Computed values

crystal	symmetry	case	theory	ionization energy [eV]
trigonal SrMg2As2	#164	(10-12) slab, As-terminated, with Mg beneath, from the bulk band edges	HSE06	4.73
orthorhombic La3Gd5O12	#24	(111) slab, terminated by 3 O, with 6 O beneath, from the bulk band edges	HSE06	6.20